Within r2SCAN on r2SCAN+rVV10 geometries, a C atom (in C11H19O2; bonded to 3 H and C; one of 6 alike) of reacted 2,2,6,6-tetramethyl-3,5-heptanedione (enol) (split into C11H19O2 (on Hf) and H (on O)) on hydroxylated monoclinic HfO2(-111), with 2.3 terminal OH and 2.3 bridging OH per nm² (coverage 0.57 per nm²) (remark: other products may be lower) is found to have an initial-state Bader charge of C (no core hole) of -0.06 e, a Bader charge of C with the core hole (hole charge included) of -1.11 e, an increase in the adsorbate's Bader electron population with the core hole (an overestimate of the charge transfer) of 0.10 and a difference between the highest and lowest initial-state C 1s shifts of like atoms of 0.24 eV.
A C atom (in a molecule with no bond to the surface; bonded to 3 H and C; one of 6 alike) of intact adsorbed Mo(NtBu)2(NMe2)2 on Si3N4(0001) (β phase, NH2: 6.0 nm⁻², NH: 6.0 nm⁻²) (coverage 0.67 per nm²) was studied in r2SCAN on r2SCAN+rVV10 geometries, where its initial-state Bader charge of C (no core hole) equals 0.02 e, its Bader charge of C with the core hole (hole charge included) equals -1.08 e, its increase in the adsorbate's Bader electron population with the core hole (an overestimate of the charge transfer) equals 0.05 and its difference between the highest and lowest initial-state C 1s shifts of like atoms equals 0.08 eV.
A C atom (in C12H29N3Ta; bonded to N and 3 C) of the adsorbed product of the step O-H* + Ta(NtBu)(NEt2)3 → O-Ta(NtBu)(NEt2)2* + HNEt2 on hydroxylated (0001) slab of hexagonal La2O3 (OH coverage: 10.0 nm⁻²) (coverage 0.83 per nm²) was studied in r2SCAN on r2SCAN+rVV10 geometries (remark: one of several forms of this termination; the surface is metastable, as it has a lower form; the product may have lower forms), where its initial-state Bader charge of C (no core hole) equals 0.52 e.
A C atom (bonded to 2 H, C and Si) of intact adsorbed Si(nPr)Cl3 on hydroxylated anatase TiO2(001), with 4.7 terminal OH per nm² (coverage 0.78 per nm²) was studied in r2SCAN on r2SCAN+rVV10 geometries (remark: the real surface's full reconstruction is left out), where its initial-state Bader charge of C (no core hole) equals -0.71 e, its Bader charge of C with the core hole (hole charge included) equals -1.38 e and its increase in the adsorbate's Bader electron population with the core hole (an overestimate of the charge transfer) equals 0.15.